DFT results

ThGeSb in P4/nmm by r²SCAN, from the Fermi surface → average plasma frequency ωp 4.48 eV
LiTcO3 in Pm-3m by r2SCAN → average volume per atom 11 Å^3/atom
Na11Li(PO4)4 in P-421c by r2SCAN → ρ 2.78 g cm⁻³, energy relative to competing phases 11 meV/atom, cohesive energy (E_coh) 4.64 eV per atom
Rb3PdF5 in Pnma by HSE06 → calculated smallest valence-to-conduction band separation at the same k-point 3.95 eV